Tl2Ge2O7 (space group Imma) by HSE06 hybrid DFT => assured electron DOS mass mde calculated with the HSE06 hybrid functional 0.18 m_e, min[E_CB2(k) − E_CB1(k)] for k near the CBM (HSE06, up to 5 eV) 2.52 eV